{"formula": "reaction Rh(acac)3* + H* → Rh(acac)2* + Hacac* on Rh(211) precovered with 10.1 H per nm²", "case": "1.78 nm² cell, Hacac: acetylacetone (enol), acac: acetylacetonate", "xc": "RPBE//rev-vdW-DF2", "remark": "the barrier may be too low, as DFT didn't follow the whole path; a lower path may have been missed; only an estimate, as no saddle converged", "activation energy relative to the separately adsorbed reactants [eV]": 1.74}